{"compound": "Al2PAs", "space_group": "R3m, no. 160", "system": "(11-20)-oriented surface, film 5.9 angstroms in thickness", "method": "DFT-PBEsol", "surface energy [J/m²]": 0.94}
{"compound": "CoWP", "space_group": "Pnma", "system": "(001) surface, 6.7 Å film", "method": "DFT-PBE", "remark": "doubtful: it includes the strain energy of another functional's geometry", "surface energy [J/m²]": 2.47}
{"compound": "Zr3C2N", "space_group": "P-31m, no. 162", "system": "(10-10)-oriented surface, film 4.9 angstroms in thickness", "method": "MACE-MPA-0 (machine-learned potential)", "surface energy [J/m²]": 2.67}
{"compound": "zirconium(III) nitride", "space_group": "P63/mmc, no. 194", "system": "(10-10)-oriented surface, film 11.1 angstroms in thickness", "method": "DFT-PBE", "surface energy [J/m²]": 2.04}
{"compound": "Co4Cu intermetallic", "space_group": "Immm, no. 71", "system": "(0 0 1)-oriented surface, film 12.2 angstroms in thickness", "method": "DFT-PBE", "remark": "doubtful: it includes the strain energy of another functional's geometry", "surface energy [J/m²]": 2.83}
{"compound": "TaWMo intermetallic", "space_group": "I4mm, no. 107", "system": "(1 1 0)-oriented surface, film 9.0 angstroms in thickness", "method": "EAM (force field)", "surface energy [J/m²]": 2.23}
{"compound": "scandium gallium nitride (ScGaN2)", "space_group": "P3m1, no. 156", "system": "(11-20)-oriented surface, film 6.7 angstroms in thickness", "method": "DFT (r2SCAN)", "surface energy [J/m²]": 1.49}
{"compound": "platinum nickel silicide (PtNiSi2)", "space_group": "Pmc21, no. 26", "system": "(0 1 0)-oriented surface, film 17.4 angstroms in thickness", "method": "DFT (LDA)", "remark": "doubtful: it includes the strain energy of another functional's geometry", "surface energy [J/m²]": 2.61}
{"compound": "lanthanum copper silicide (La2CuSi)", "space_group": "P4/mmm, no. 123", "system": "(1 1 0)-oriented surface, film 10.3 angstroms in thickness", "method": "DFT (LDA)", "remark": "doubtful: it includes the strain energy of another functional's geometry", "surface energy [J/m²]": 0.93}
{"compound": "orthorhombic zinc germanium dinitride", "space_group": "Pna21, no. 33", "system": "(1 0 0)-oriented surface, film 10.9 angstroms in thickness", "method": "DFT-PBEsol", "surface energy [J/m²]": 1.79}
{"compound": "ZrWC", "space_group": "P3m1", "system": "(11-20) surface, 7.8 Å film", "method": "DFT-PBEsol", "surface energy [J/m²]": 2.88}
{"compound": "ReSTe", "space_group": "F-43m", "system": "(001) surface, 5.1 Å film", "method": "SevenNet-0+D3(BJ) (machine-learned potential)", "surface energy [J/m²]": 0.64}